DFT results

Formula, Symmetry, System, Functional, Remark, Typical distance from Cl to the nearest Cl [Å], Typical distance from Cl to the nearest W [Å], Typical distance from W to the nearest W [Å]
W, Im-3m, "randomly distributed substitutional Cl on W sites, 12.0 defects per 100 lattice sites", DFT-PBEsol, the lattice partly rebuilt itself on relaxing, 2.83, 2.38, 2.67